Simulation summary

At the LDA level, Y2CdSe4 [No. 227] (P = 1 GPa) shows a mean electron mass of 0.13 m_e.

According to PBEsol, Si3GeO8 [No. 5] has a mean electron mass of 0.59 m_e.

According to LDA, ZnY2Se4 [I-42m] has a mean electron mass of 0.76 m_e.

At the r²SCAN level, LiLaTa2O7 [No. 119] shows a mean electron mass of 0.54 m_e.

At the PW91 level, rutile TiO2 (remark: doubtful) shows a mean electron mass of 0.88 m_e. When TiO2 (anatase, I41/amd) is measured, the electron mass is 1 m_e (approximate).

At the PBEsol level, a 2D sheet of AgBiCl4 (constrained to the NaBiCl4 lattice) (remark: doubtful) shows a mean electron mass of 0.57 m_e.

At the WC level, Y2ScAlN4 [No. 166] (remark: doubtful: the gap is so narrow that the bands may be inverted) shows a mean electron mass of 0.25 m_e.

According to SCAN, SrZrCO [No. 156] has a mean electron mass of 0.80 m_e.

According to LDA, KLaO2 [R-3m] (+3.6% biaxial strain in the (10-10) plane, other dimensions held) (remark: doubtful) has a mean electron mass of 0.50 m_e.

According to PBEsol, Sc2InAlO6 [No. 187] has a mean electron mass of 0.55 m_e.

According to WC, HfMoO5 [No. 12] (Cm ordering, 86% unlike pairs) (remark: doubtful) has a mean electron mass of 0.80 m_e.

At the LDA level, orthorhombic SiSe2 [Ibam] (+1% biaxial strain in the (100) plane) shows a mean electron mass of 0.55 m_e.

According to RPBE, rock-salt NaI has a mean electron mass of 0.31 m_e.

At the PBEsol level, double perovskite Sr2AlTaO6 [Fm-3m] shows a mean electron mass of 0.76 m_e.

At the r²SCAN level, Sc2O3 [No. 12] (uniaxially strained by -2.4% along [001]) shows a mean electron mass of 3.06 m_e.

According to PBE, NaLuS2 [R-3m] (+3.6% shear strain between [1-100] and [11-20]) (remark: doubtful) has a mean electron mass of 0.52 m_e.

At the PBE level, Ta2O5 [No. 25] (uniaxially strained by -0.5% along [100]) shows a mean electron mass of 0.58 m_e.

At the r²SCAN level, SnSeS [P3m1] shows a mean electron mass of 0.34 m_e.

At the PBEsol level, BaFCl [No. 129] ((100) plane strained biaxially by -1.5%) shows a mean electron mass of 0.54 m_e.

According to rev-vdW-DF2, Pb3SnI8 [No. 156] has a mean electron mass of 0.35 m_e.

At the PBEsol level, Cs2SiP2 [No. 72] (uniaxially strained by -0.5% along [010]) shows a mean electron mass of 0.54 m_e.

At the AM05 level, Sn3SiO8 [Pmmm] shows a mean electron mass of 0.19 m_e.

According to r2SCAN+D3(BJ), a sheet of In2SeS has a mean electron mass of 0.23 m_e.

At the LDA level, GeSi2O6 [C222] (-0.5% uniaxial strain along [001]) shows a mean electron mass of 0.54 m_e.

At the PBEsol level, AuCrS2 [No. 166] (remark: doubtful) shows a mean electron mass of 0.62 m_e.

According to optB88-vdW, GaIn3O6 [No. 6] (uniaxially strained by +1% along [100]) has a mean electron mass of 0.15 m_e.

At the PBEsol level, GaAlO3 [No. 160] (ε_biax = +1.6% in the (11-20) plane, all other strains zero) shows a mean electron mass of 0.28 m_e.

At the r2SCAN+D3(BJ) level, WSe3 [P4/ncc] (-1.5% biaxial strain in the (001) plane) shows a mean electron mass of 0.32 m_e.

According to PBE, Ba2SrZr2SnO9 [No. 156] has a mean electron mass of 0.83 m_e.

At the PBE level, NaAu3S2 [C2/m] shows a mean electron mass of 0.37 m_e.

At the PBEsol level, Au8O3S [P-42m] shows a mean electron mass of 0.60 m_e.

At the PBE level, ZnAl2O4 spinel [No. 227] ((001) plane strained biaxially by +3%) shows a mean electron mass of 0.32 m_e.